DFT results

1. Ba2PbTe3 (space group P-3m1): DFT (PBEsol) volume per atom 39.1 A^3/atom
2. ordered Sr0.5Ca0.5Te2 (space group P4/nbm), +1.6% uniaxial strain along [110]: vdW-DF3-opt1 volume per atom 32.3 A^3/atom
3. cubic Mn3Ga (space group Fm-3m), +3% biaxial strain in the (111) plane: DFT (r2SCAN) (remark: doubtful) volume per atom 15.4 A^3/atom
4. Au4AgGa (space group Cmmm): HSE12 (remark: doubtful: it relaxed to a cell whose proportions differ from the given one's by over 8%) volume per atom 17.3 A^3/atom
5. TiMnCo4 intermetallic (space group F-43m): DFT (r2SCAN) (remark: doubtful) volume per atom 12.2 A^3/atom
6. K3SiF7 (space group P4/mbm): DFT (r2SCAN) volume per atom 14.5 A^3/atom
7. Pd2CuIn4 intermetallic (space group C2/m), at 1 GPa: SG4 volume per atom 19.3 A^3/atom
8. scandium gallium aluminum nitride (ScGa2AlN4) (space group Pm): DFT (PBEsol) volume per atom 11.8 A^3/atom
9. N3Cl (chlorine azide) (space group Cmc21), at 4 GPa: PET-OMat-S+D3(BJ) (machine-learned potential) volume per atom 13.9 A^3/atom
10. MoP2 (molybdenum diphosphide) (space group Cmc21), -1.5% uniaxial strain along [100]: DFT (r2SCAN) volume per atom 14.6 A^3/atom
11. Li3SbS3 (lithium thioantimonite) (space group R-3), +2% biaxial strain in the (0001) plane: MACE-MPA-0 (machine-learned potential) volume per atom 21.4 A^3/atom
12. CoNi3 (space group P-6m2): CHGNet 0.3.0 (machine-learned potential) volume per atom 10.8 A^3/atom